GeSiN$_2$O [P2$_1$, No. 4], (100) surface, slab thickness = 19.3 Å by PBE -> electron affinity χ 3.8 eV
NbCrGe [P-62m, No. 189], (10-10) surface, slab thickness = 17.4 Å by PBEsol (remark: doubtful) -> surface energy γ 2.8 J m-2
BaSrCd$_4$P$_4$ [C2/m, No. 12] by r2SCANh -> calculated energy band gap 1.8 eV
CoNi$_2$B$_3$ [Amm2, No. 38], neutral vacant B site (site 3 of 4), 36-site supercell, all Δμ = 0 relative to the elemental phases by PET-OMAD-S (machine-learned potential) -> E$_{form}$ 0.2 eV
CuNiAl [I4mm] by PBE -> formation enthalpy -0.3 eV atom⁻¹
Sn3GeO8 [Cmmm], neutral O vacancy (site 3 of 3), 24-atom cell by HSE06@PBE -> calculated widest band gap in the vicinity of the Fermi level 1.896 eV, calculated highest occupied to lowest unoccupied eigenvalue gap 1.896 eV
Ti$_2$MnCo [Fm-3m, No. 225], W dopant on a Ti site, 1/16 substitution by PBE (remark: doubtful: it includes the strain energy of another functional's geometry) -> substitution energy 0.9 eV
Ti$_3$Ag [Pm-3m, No. 221], (111) surface, slab thickness = 9.3 Å by PBEsol -> E$_{vac}$ − E$_F$ 4.3 eV
In3Ga2P4As [R3m] by PBE -> B$_0$ 61 GPa
altaite (PbTe), (001) surface, slab thickness = 6.4 Å by HSE06@PBE -> calculated minimum direct band gap 1.514 eV; vs experiment: bulk PbTe (rocksalt, Fm-3m): smallest direct gap 0.32 eV (300 K)
MoCrAl [I4mm, No. 107] by PBEsol -> density of states N(E) averaged over approximately E$_F$ ± 0.2 eV 0.891 states/eV per atom, Fermi-surface average of v$_F$ 2.762 10⁵ m/s, G$_{VRH}$ 95.43 GPa, E$_{VRH}$ 246.5 GPa, elastic stiffness constant C$_{11}$ 331.2 GPa, elastic stiffness constant C$_{12}$ 134.4 GPa
Si$_2$CGe [P-4m2, No. 115], (100) surface, slab thickness = 8.7 Å by r2SCAN -> E$_{vac}$ − E$_F$ 4.5 eV